Computed values

With r2SCAN+rVV10, we obtain for the (11-20) surface of TlBa2F5 in R3m an E<sub>surf</sub> of 0.43 J m⁻².
Calculations on PbZn<sub>15</sub>Sn<sub>16</sub>O<sub>48</sub> in R3, rhombohedral with r2SCANh yield a magnetization M of 0.00 μB/atom.
Calculations on PbTi<sub>2</sub>O<sub>6</sub> in P-31m, trigonal with HSEsol yield a magnetization M of 0.00 μB/atom.
Calculations on TaMo<sub>13</sub>As in P4/nmm, tetragonal with GGA-PBEsol yield a ρ<sub>calc</sub> of 10.74 g/cm³, an E<sub>compound</sub> − E<sub>competing</sub> phases of 42 meV atom⁻¹ and a total density of states (TDOS) at E<sub>F</sub> of 0.53 per eV per atom.
Calculations on AlTi<sub>6</sub>O<sub>3</sub> in P6<sub>3</sub>/mmc, hexagonal with GGA-PBEsol yield a magnetization M of 0.00 μB/atom.
Calculations on ScMgB<sub>3</sub> in R-3m, rhombohedral with r2SCAN+rVV10 yield a formation energy from the elements of -0.60 eV per atom.
Calculations on Li7Zn2P in R3m with GGA-PBEsol yield a ρ<sub>calc</sub> of 2.48 g/cm³, an E<sub>compound</sub> − E<sub>competing</sub> phases of 40 meV atom⁻¹ and a total density of states (TDOS) at E<sub>F</sub> of 0.28 per eV per atom.
With r²SCAN, we obtain for RbTa<sub>8</sub>B<sub>2</sub>Te<sub>8</sub> in P4/m, tetragonal a formation energy from the elements of -0.60 eV per atom.